First-principles data

Crystal & System & Functional & Remark & log₁₀ of the net reaction rate per surface site (s⁻¹) at 150 °C, side reactions ignored & log₁₀ of the net reaction rate per surface site (s⁻¹) at 250 °C, side reactions ignored & log₁₀ of the net reaction rate per surface site (s⁻¹) at 350 °C, side reactions ignored \\
\hline
W(110), with half a layer of O in threefold hollows (2×1) & reaction Ru(EtCp)2 → C14H17Ru* + H* (by C-H scission, on the surface's metal atoms; Ru(EtCp)2 = bis(ethylcyclopentadienyl)ruthenium) at a full inhibitor layer of aniline (bound by aniline → C6H6N* + ½ H2; 3.5 per nm²), less one molecule per cell,, 1.70 nm² cell, gas at 10 Pa & transition-state theory on optB88-vdW//r2SCAN+rVV10 & not checked against measurements; assumes that the H is carried off; with estimated vibrations & -2.2 & -1.1 & -1.0 \\